DFT results

Calculations on RbSbB6O12 (P213) with r2SCAN+rVV10 yield a formation enthalpy of -2.36 eV per atom.

With r2SCAN+rVV10, we obtain for LiGe<sub>2</sub>N<sub>3</sub> (Imm2, #44) a formation enthalpy of -0.48 eV per atom.